| formula | symmetry | case | theory | remark | surface energy [J/m2] |
|---|---|---|---|---|---|
| NaBS2 | P21/c | (010) surface, 8.2 Å film | DFT (LDA) | doubtful: it includes the strain energy of another functional's geometry | 0.53 |
| orthorhombic indium(II) sulfide | - | (010) surface, film 5.3 angstroms in thickness | PW91 | doubtful: it includes the strain energy of another functional's geometry | 0.45 |
| Ga3AlIn2N6 | P31m | (10-10) surface, film 14.8 angstroms in thickness | PBE+D3(BJ) | doubtful: it includes the strain energy of another functional's geometry | 1.78 |
| Si3C2Ge | C2221 | (110) surface, film 13.6 angstroms in thickness | DFT-PBE | doubtful: it includes the strain energy of another functional's geometry | 1.16 |
| CoNiRu | Imm2 | (010) surface, film 8.8 angstroms in thickness | DFT (LDA) | doubtful: it includes the strain energy of another functional's geometry | 3.59 |
| Al2PAs | R3m | (11-20) surface, 11.9 Å film | DFT-r2SCAN | doubtful: it includes the strain energy of another functional's geometry | 0.93 |
| GeSi2N4 | P21/m | (010) surface, film 6.0 angstroms in thickness | PET-MAD-S 1.6 (machine-learned potential) | - | 2.64 |
| gamma-YPS | - | (010) surface, film 16.2 angstroms in thickness | PET-OMat-S+D3(BJ) (machine-learned potential) | - | 1.22 |